DFT results

Task: estimate the r²SCAN shifted to the HSE06 gap result for Li2Ca3MgSi2N6 in C2/m.
Answer: refractive index at 589 nm (at 21° from a) 2.13, refractive index at 589 nm (at 31° from c) 2.14 and refractive index at 589 nm (along b) 2.14